DFT results

Ba3Hf3GeS10 (P-1) was studied in a learned potential, harmonic, on a structure that the potential relaxed and DFT didn't, where its lowest optical phonon at Γ (negative if imaginary) by a learned potential equals 26 cm⁻¹, its highest phonon at Γ without the LO shift by a learned potential equals 448 cm⁻¹, its lowest phonon among the waves that double the cell (negative if imaginary) by a learned potential equals 16 cm⁻¹, its most imaginary phonon (negative, or 0 if there is none) by a learned potential equals 0 cm⁻¹, its top of the phonon spectrum by a learned potential equals 448 cm⁻¹ and its mean phonon frequency by a learned potential equals 172 cm⁻¹.
Within a learned potential, harmonic, on a structure that the potential relaxed and DFT didn't, Sn3P4O12F6 (I4/m) is found to have a lowest optical phonon at Γ (negative if imaginary) by a learned potential of -42 cm⁻¹, a highest phonon at Γ without the LO shift by a learned potential of 1233 cm⁻¹, a lowest phonon among the waves that double the cell (negative if imaginary) by a learned potential of -35 cm⁻¹, a most imaginary phonon (negative, or 0 if there is none) by a learned potential of -42 cm⁻¹ and a top of the phonon spectrum by a learned potential of 1264 cm⁻¹.
K3Ba2Bi2H (I-4m2) (element: Ba) was studied in PET-MAD, harmonic (on a structure that the potential relaxed and DFT didn't), where its lowest optical phonon at Γ (negative if imaginary) by a learned potential equals 33 cm⁻¹, its highest phonon at Γ without the LO shift by a learned potential equals 777 cm⁻¹, its lowest phonon among the waves that double the cell (negative if imaginary) by a learned potential equals 19 cm⁻¹, its most imaginary phonon (negative, or 0 if there is none) by a learned potential equals 0 cm⁻¹, its top of the phonon spectrum by a learned potential equals 836 cm⁻¹ and its mean phonon frequency by a learned potential equals 160 cm⁻¹.
Within a learned potential, harmonic, on a structure that the potential relaxed and DFT didn't, orthorhombic InCaCsSe₃ (#63) (element: Cs) is found to have a lowest optical phonon at Γ (negative if imaginary) by a learned potential of 26 cm⁻¹, a highest phonon at Γ without the LO shift by a learned potential of 257 cm⁻¹, a lowest phonon among the waves that double the cell (negative if imaginary) by a learned potential of 1 cm⁻¹, a most imaginary phonon (negative, or 0 if there is none) by a learned potential of 0 cm⁻¹, a top of the phonon spectrum by a learned potential of 265 cm⁻¹ and a mean phonon frequency by a learned potential of 125 cm⁻¹.